| Crystal | Theory | Remark | Log10 of an upper bound on the reaction probability per collision (100 °C, high-pressure limit) | Log10 of an upper bound on the reaction probability per collision (200 °C, high-pressure limit) | Log10 of an upper bound on the reaction probability per collision (300 °C, high-pressure limit) | Log10 of an upper bound on the reaction probability per collision (400 °C, high-pressure limit) |
|---|---|---|---|---|---|---|
| the gas-phase ligand exchange ScBr3 + Zn(C2H5)2 → Sc(C2H5)Br2 + Zn(C2H5)Br | collision-limit rate theory on ωB97M-V//ωB97X-D3(BJ) | not checked against measurements; no saddle was found, and the real rate may be far lower | -1.5 | -1.1 | -0.8 | -0.7 |